First-principles data

AM05 run on Cd3MnSe4 [R3m] (remark: not the ground state) finished: volume = 27.6 Å³ per atom
DD-r2SCANH run on aluminum oxide [No. 60] finished: calculated band gap = 9.45 eV [lab value: Al2O3 (sapphire, R-3c): band gap 9.0 eV]